Task: estimate the r²SCAN-D4/SMD//B3LYP-D4 with 12 explicit outer waters result for the aqueous half-reaction [AsO(OH)3] + 2 H⁺ + 2 e⁻ ⇌ [As(OH)3] + H2O (remark: the method's mean absolute error on like measurements is 0.30 V; a structure keeps a stray imaginary mode).
Answer: standard electrode potential vs SHE 0.35 V

Task: estimate the ωB97M-V//ωB97X-D3(BJ) result for the gas-phase dissociation PO2Cl⁻ → PO2 + Cl⁻ (remark: not checked against measurements).
Answer: energy of dissociation at 0 K 2.01 eV

Q: What does r²SCAN on r²SCAN+rVV10 geometries give for one H2O molecule in regular-density glassy SiO2 (structure created by bond switching) (at one cell's lowest site, centred 2.62 Å from the nearest atom of the undisturbed glass, closest contact H to O 2.00 Å) (remark: not checked against measurements; the glass is a bond-switching model)?
A: The energy of solution from the gas phase (negative if energetically favourable) is -0.35 eV.

Q: What does B2GP-PLYP-D3(BJ)//ωB97X-D3(BJ) give for O⁻ production by DEA to gas-phase ZrOI with ZrI as the neutral fragment (remark: not checked against measurements; a ground state's spin is unsure)?
A: The thermochemical reaction threshold ΔE(0 K) is 6.65 eV.

Task: estimate the r2SCAN result for Ru migration by the vacancy mechanism in MoC (P-6m2) (on Mo's site, paired with a vacancy of Mo) (remark: not checked against measurements; activation energies built on it missed their lab check).
Answer: migration barrier Em (∥ [001]) 3.34 eV, upper bound on the barrier to 3D long-range migration, Em 3.69 eV and highest saddle-point energy for solute jumps, relative to the most stable solute–vacancy pair 2.13 eV

Q: What does r²SCAN+rVV10 give for Al-doped m-ZrO2 (P21/c), 6.25 cat% Al, with 1.56% compensating O vacancies (clamped to the polar phase's (001) plane at -1% biaxial strain, in its own lowest orientation, one quasi-random Zr30Al2O63 cell) (remark: not checked against measurements)?
A: The total energy relative to the ferroelectric orthorhombic (Pca2_1) film is -17.4 meV per formula unit.

Task: estimate the LAK on r²SCAN geometries result for a Zn atom (neighbours O at 1.94, 1.95 and 1.96 Å; H at 1.75 Å; nearest metal Ga at 2.88 Å; 1.75 Å from the defect) at interstitial H (charge 0; as H on metal; nearest metals Zn at 1.7 Å, Zn at 1.7 Å, Ga at 2.8 Å, Zn at 2.8 Å and Zn at 3.1 Å) in amorphous multicomponent oxide with In, Ga and Zn cations in a mole ratio of 1:3:6 (remark: a learned potential made the glass; the structure isn't a minimum in HSE06; the isotropic part lacks core polarization; this form is never the stable one in HSE06).
Answer: isotropic ⁶⁷Zn hyperfine coupling constant -26.5 MHz, ⁶⁷Zn hyperfine coupling Axx (smallest-magnitude principal value) -10.7 MHz, ⁶⁷Zn hyperfine coupling Ayy (intermediate-magnitude principal value) -33.4 MHz and zinc-67 principal hyperfine parameter A of largest magnitude -35.4 MHz

Task: estimate the rev-vdW-DF2//r²SCAN+rVV10 result for the etch step *NH + HCl(g) → Cl (on 1 Zr) + *NH-H (HCl splitting its H-Cl bond; once the site has reacted with 1 HCl) on bare ZrN(100) (1.36 nm² cell) (remark: not checked against measurements).
Answer: E_ads before reaction (negative = bound) -0.63 eV and ΔE_rxn (separated reactants → product) -1.89 eV